{"formula": "YAgSn", "sg": "P63mc", "xc": "WC", "mean density of states in a window of roughly ±0.2 eV centred on EF [states/eV per atom]": 0.172}
{"formula": "Mn3Fe4", "sg": "R3m, no. 160", "xc": "DFT-PBEsol", "remark": "not the ground state", "ΔHf [eV per atom]": 0.03}
{"formula": "BaLa2Se3", "sg": "P-3m1, no. 164", "case": "neutral antisite La on the Ba sublattice, 24-site supercell", "xc": "r2SCAN+D4", "mean density of states in a window of roughly ±0.4 eV centred on EF [states/eV per atom]": 0.533}
{"formula": "Sr2Au3AgAl4", "sg": "C222, no. 21", "xc": "DFT (LDA)", "mean density of states in a window of roughly ±0.4 eV centred on EF [states/eV per atom]": 0.481}
{"formula": "Fe2IrCo2NiGa2", "sg": "P-4m2, no. 115", "case": "neutral antisite Ni on the Ga sublattice, 32-site supercell", "xc": "DFT-PBEsol", "remark": "doubtful", "total magnetic moment per cell [μ_B]": 34.85}
{"formula": "NiSi", "sg": "Pmmn", "case": "(100) surface, 8.8 Å film", "xc": "MACE-MPA-0 (machine-learned potential)", "remark": "doubtful", "surface energy γ [J m⁻²]": 1.66}
{"formula": "K3Ag3As2", "sg": "R-3m, no. 166", "case": "S-on-As substitution, 1/8 substitution", "xc": "DFT-r2SCAN", "cell parameter a [angstrom]": 5.974, "unit-cell edge length c [angstrom]": 21.36, "mean dopant-site bond length (CN = 3) [angstrom]": 2.519, "volume change per atom [%]": -0.676}
{"formula": "Ir2Si", "sg": "Pnma, no. 62", "case": "Co-on-Si substitution, 1/8 substitution", "xc": "DFT-r2SCAN", "cell parameter a [angstrom]": 5.257, "unit cell dimension b [angstrom]": 3.995, "unit-cell edge length c [angstrom]": 7.674, "mean dopant-site bond length (CN = 7) [angstrom]": 2.526, "volume change per atom [%]": -0.117}